Compound	Symmetry	System	Method	Remark	Effective mass of electrons [mₑ]
W<sub>4</sub>SeS<sub>7</sub>	Cm, No. 8	biaxially strained by -3% in the (100) plane	optB88-vdW	doubtful	0.46